Crystal; Case; Functional; Result
gaseous SF5⁺; singlet, cation of: sulfur pentafluoride; ωB97X-D3(BJ); "min. S-F distance (centre to ligand) 1.501 Å; longest center-to-ligand S–F distance 1.535 Å; smallest F–S–F valence angle 90 °; max. bond angle F-S-F 180 °"
gaseous SF5Br⁻; doublet, anion of: bromopentafluorosulfur; ωB97X-D3(BJ); "min. S-F distance (centre to ligand) 1.604 Å; longest center-to-ligand S–F distance 1.668 Å; distance between S and Br 2.685 Å; smallest Br–S–F valence angle 93 °; largest Br–S–F bond angle 180 °; smallest F–S–F valence angle 87 °"
gaseous SF6⁺; doublet, in loosely held pieces, cation of: sulfur hexafluoride; ωB97X-D3(BJ); S-F distance (min.) 1.501 Å
gaseous SF3⁻; singlet, anion of: sulfur trifluoride; ωB97X-D3(BJ); "min. S-F distance (centre to ligand) 1.640 Å; longest center-to-ligand S–F distance 1.807 Å; smallest F–S–F valence angle 87 °; max. bond angle F-S-F 174 °"
gaseous SF4; -; PBE0-D3(BJ); "shortest S-F distance, centre to ligand 1.554 Å; longest center-to-ligand S-F distance 1.651 Å; intrinsic atomic orbital charge on the central S 1.90 e; net Bader charge on the S center 2.70 e"